First-principles data

the gas-phase ligand-exchange reaction AlF3 + AlCl3 → AlClF2 + AlCl2F was studied in collision-limit rate theory on CCSD(T)//ωB97X-D3(BJ) (remark: not checked against measurements; no saddle was found, and the real rate may be far lower; the pair may be trapped as a complex), where its base-10 logarithm of an upper limit to the limiting high-pressure rate constant k∞ in cm³ molecule⁻¹ s⁻¹ at 100 °C equals -9.6, its base-10 logarithm of an upper limit to the limiting high-pressure rate constant k∞ in cm³ molecule⁻¹ s⁻¹ at 200 °C equals -9.5, its base-10 logarithm of an upper limit to the limiting high-pressure rate constant k∞ in cm³ molecule⁻¹ s⁻¹ at 300 °C equals -9.5 and its base-10 logarithm of an upper limit to the limiting high-pressure rate constant k∞ in cm³ molecule⁻¹ s⁻¹ at 400 °C equals -9.4.
Within transition-state theory on HSE06-D3(BJ)//r²SCAN+rVV10, the reaction O-H* + Ru(tmm)(CO)3 → O-Ru(CO)3(tmm·H)* (Ru(tmm)(CO)3 = tricarbonyl(trimethylenemethane)ruthenium) at a full inhibitor layer of acetic acid (bound by AcOH + OH* → C2H3O2* + H2O; 5.6 per nm²), less one molecule per cell, on OH-covered Cu2O(100) (5.6 bridging OH per nm²), a model for native Cu oxide (1.43 nm² cell, gas at 10 Pa) (remark: not checked against measurements; other bonds change too; the product can fall back, so it assumes a further step that takes 1 s; with estimated vibrations) is found to have a log10 of the site-normalised net rate (s⁻¹) at 150 °C, parallel reactions not considered of -26.2, a log10 of the site-normalised net rate (s⁻¹) at 250 °C, parallel reactions not considered of -23.9 and a log10 of the site-normalised net rate (s⁻¹) at 350 °C, parallel reactions not considered of -22.2.
Within HSE06 on r²SCAN geometries, an H atom (neighbours In at 1.88 Å (which has 4 O), In at 2.26 Å (5 O); nearest O at 2.74 and 2.85 Å) at an O vacancy holding two H (charge +2; as one H on metal and a hydroxyl; the missing O was bonded to 4 In; nearest metals In at 2.0 Å, In at 2.3 Å, In at 2.4 Å, In at 2.7 Å and In at 3.6 Å) in non-crystalline In–Ga–Zn oxide with [In]:[Ga]:[Zn] = 2:1:1 (remark: such values missed their lab check, which had only other elements; a learned potential made the glass) is found to have a ²H NMR quadrupolar coupling parameter C_Q of 0.041 MHz and an asymmetry ηQ of the quadrupole coupling tensor of 0.38.
An As_i center in c-Si (charge 0, spin 1/2, about Cs symmetry, nucleus: Si with 4 Si at 2.32 to 2.36 Å, 4.72 Å from the atom with the most spin, mean of 2 alike) was studied in r²SCAN on HSE06 geometries, where its atomic spin population (Voronoi partitioning) equals 0.039 electrons.
Ir on Si's site in alpha-quartz SiO2 (P3221) (charge +2, spin 1/2, about C2 symmetry, nucleus: O with 2 Si at 1.59 to 1.64 Å, 3.36 Å from the atom with the most spin, mean of 2 alike) was studied in r²SCAN on HSE06 geometries, where its ¹⁷O quadrupole coupling constant equals -4.97 MHz and its atomic spin population (Voronoi partitioning) equals 0.008 electrons.
A C atom (bonded to O and Mo; one of 5 alike) of intact adsorbed Mo(CO)6 on clean monoclinic HfO2(-111) surface (coverage 0.76 per nm²) was studied in r²SCAN+rVV10, where its interatomic distance between bonded C and O atoms equals 1.14 Å, its interatomic distance between bonded C and Mo atoms equals 2.09 Å and its height h above the top non-H atom of the adsorbate-free slab equals 4.1 Å.
Within r²SCAN, interstitial Cl in YAG (Y3Al5O12) (Ia-3d) (remark: this charge state isn't settled) is found to have a shortest Cl–O separation, defect charge +3 of 1.64 Å, a shortest Cl–O separation, defect charge +1 of 1.70 Å and a shortest Cl–Al separation, defect charge 0 of 2.17 Å.
Within transition-state theory with Eckart tunneling on r²SCAN-D4//ωB97X-D3(BJ), the gas-phase reaction CH3C(O)OH + SiF(OSiH3)3 → HF + Si(OSiH3)3(OC(O)(CH3)) (second reactant: a molecular model of a fluoride; surface modeled: silica) (remark: not checked against measurements) is found to have a log₁₀ of the rate coefficient in cm³ molecule⁻¹ s⁻¹ at 100 °C in the high-pressure limit of -22.0, a log₁₀ of the rate coefficient in cm³ molecule⁻¹ s⁻¹ at 200 °C in the high-pressure limit of -20.7, a log₁₀ of the rate coefficient in cm³ molecule⁻¹ s⁻¹ at 300 °C in the high-pressure limit of -19.9 and a log₁₀ of the rate coefficient in cm³ molecule⁻¹ s⁻¹ at 400 °C in the high-pressure limit of -19.2.
Within r²SCAN on r²SCAN+rVV10 geometries, the adsorbed product of the step O-TaCl4* + H2O → O-TaCl3(OH)* + HCl (earlier: TaCl5 binds at O-H and loses Cl as HCl) on InGaZnO4 (amorphous, 6.9 surface OH per nm²) (coverage 0.86 per nm²) (remark: one small patch, and a learned potential made the glass; the surface is metastable, as it has a lower form; the product may have lower forms) is found to have an adsorbate-induced VL shift vs. the surface before adsorption of 0.21 eV.
the reaction CH3CCH* → CH3CC* + H* on Ru(10-15) was studied in RPBE//rev-vdW-DF2 (remark: not checked against measurements), where its reaction energy for separately adsorbed reactants and products equals -0.57 eV.
Within HSE06 ΔSCF on r²SCAN+rVV10 geometries, a surface Al atom (bonded to O and 3 N; 1.8 Å below the surface's top heavy atom; one of 12 alike) of AlN(0001) with its top Al layer fully capped by OH and H2O in a 3:1 ratio (remark: its lab check passed, but had no case like this; the slab has an unscreened polarization field; the surface is metastable, as it has a lower form; its calibration, in a metal, may not carry over) is found to have an EB(Al 2p3/2) (E_vac = 0, calibrated to one experimental line) of 78.28 eV.
An In atom (bonded to 6 O; 3.24 Å from the defect) at interstitial H (charge -1; as H on metal; nearest metals In at 1.9 Å, In at 2.0 Å, Ga at 2.8 Å, Ga at 3.0 Å and In at 3.1 Å) in amorphous In-Ga-Zn oxide (In:Ga:Zn = 10:1:1) was studied in HSE06 on r²SCAN geometries (remark: such values missed their lab check, which had only other elements; a learned potential made the glass; usually not the lowest form at this charge; the sign means little, as η is near 1), where its quadrupole coupling constant C_Q of ¹¹⁵In equals 205 MHz.
Within r²SCAN+rVV10//rev-vdW-DF2, H loss from cyclo[CH2CH2CH2CH2CH2CH2CH2CH2]* to the surface, giving cyclo[CH2CH2CH2CH2CH2CH2CH2CH]* + H*, on Rh(111) (remark: the same calculation in rev-vdW-DF2 missed its lab check; the slab's lower magnetic state isn't used) is found to have an energy barrier for the surface reaction from the adsorbed initial state of 0.68 eV and a transition-state energy referenced to the vapour-phase reactant of -0.45 eV.
the Ruddlesden-Popper form of Sr2TiO4 ((001) film at -1% biaxial strain, space group I4/mmm, the ideal Ruddlesden-Popper cell's axes a ≤ b, single domain at 0 K and fixed strain) was studied in GGA-PBEsol (remark: the same calculation in r2SCAN+rVV10 missed its lab check), where its orientationally averaged static dielectric constant equals 47.1, its static relative permittivity along the film normal equals 21.2, its static dielectric tensor component εaa equals 60.0, its static κ along the b axis equals 60.0 and its static permittivity parallel to the c axis equals 21.2.
Within LAK on r²SCAN geometries, an O atom (bonded to 2 Ga and 1 Zn; 2.78 Å from the defect) at interstitial H (charge +1; as a hydroxyl; nearest metals Zn at 2.3 Å, Ga at 2.4 Å, Zn at 2.6 Å, Zn at 2.8 Å and Ga at 3.1 Å) in amorphous Ga-Zn oxide (Ga:Zn = 2:1) (remark: such values missed their lab check; a learned potential made the glass) is found to have an oxygen-17 quadrupolar coupling C_Q of 4.81 MHz.
Within RPBE//r²SCAN+rVV10, the etch step (*Ge)2(*SiF)GeF → the surface without it + GeF2(g) (GeF2 leaving, with its neighbour's F) on Si0.5Ge0.5(100)-(2×1) surface, each dimer atom capped by one F (1.22 nm² cell) (remark: r2SCAN+rVV10 missed its lab check on desorption; for the first to leave a perfect terrace; one random arrangement of the alloy) is found to have a reaction energy including product desorption of 3.05 eV and an E_des of the gaseous product of 0.04 eV.